{"compound": "Fe1 N1 Sr1", "space_group": "P4/nmm", "method": "MACE-MPA-0 (machine-learned potential)", "remark": "doubtful: it relaxed to a cell whose proportions differ from the given one's by over 8%", "lowest optical-branch frequency at the BZ center (negative for an imaginary mode) [1/cm]": 14.14}
{"compound": "Al1 As3 B1 Ga1", "space_group": "Imm2", "method": "DFT-PBEsol", "formation enthalpy [eV per atom]": -0.09}
{"compound": "Br6 Cs1 Li1 Rb1 Rh1", "space_group": "P3m1", "system": "(11-20) in-plane biaxial strain of +1.5%", "method": "AM05", "calculated minimum direct band gap [eV]": 1.494}
{"compound": "Ni3 Si1", "space_group": "Pm-3m", "system": "shear strain of +4.5% between the [110] and [001] directions", "method": "BEEF-vdW", "N(E) within ~0.2 eV of E_F [states/eV per atom]": 0.595, "Fermi-surface average of v_F [10⁵ m/s]": 1.449, "energy relative to the unstrained structure [meV/atom]": 8.865, "shearing stress (τ) [GPa]": 5.809}
{"compound": "ordered TcAs1.5P2.5", "space_group": "P1", "method": "HISS", "volume [Å^3/atom]": 16.7}
{"compound": "Ag1 Ga1 S1 Te1", "space_group": "I212121", "method": "optB88-vdW", "volume [Å^3/atom]": 26.2}
{"compound": "Hf1 Mo5", "space_group": "P4/mmm", "method": "PET-OMat-S (machine-learned potential)", "remark": "without LO-TO splitting", "highest optical phonon frequency at Γ [1/cm]": 255}
{"compound": "S1 Zr1", "space_group": "P4/nmm", "system": "(110) in-plane biaxial strain of +1.6%", "method": "DFT-r2SCAN", "N(E) within ~0.2 eV of E_F [states/eV per atom]": 0.666, "energy relative to the unstrained structure [meV/atom]": 7.995, "average in-plane stress (tensile positive) [GPa]": 4.070}